Simulation summary

orthorhombic MnPbSc (Pnma) by DFT-PBEsol -> density of states within about 0.4 eV of the Fermi level 0.928 states/eV per atom, largest spin moment on one atom 3.320 μB
Ir3Pd2Cu (P-3m1), at 3 GPa by r²SCAN+SOC -> density of states within about 0.2 eV of the Fermi level 1.214 states/eV per atom
ZrMn2Cu3 (P4/mmm) by DFT-PBEsol -> net magnetic moment 0.00 μB per atom
cubic C₁₂Zr (Fm-3m), on the lattice of ZrB12 by HISS -> density of states within about 0.4 eV of the Fermi level 0.327 states/eV per atom
orthorhombic Ag₆Au₂Sb (Immm) by WC (remark: doubtful) -> density of states within about 0.2 eV of the Fermi level 0.259 states/eV per atom
tetragonal LaNiRhSn₂ (P4/nmm), -3% biaxial strain in the (001) plane by DFT-PBEsol -> energy relative to the unstrained cell 17.81 meV/atom, mean in-plane stress, positive in tension -4.735 GPa
monoclinic AlHfN₆Zr₄ (C2/m), +1% biaxial strain in the (001) plane by DFT-r2SCAN -> theoretical band gap 0.00 eV
monoclinic Al₇As₇InP (Cm), at 6 GPa by DFT-r2SCAN (remark: doubtful) -> mean electron effective mass 0.32 electron masses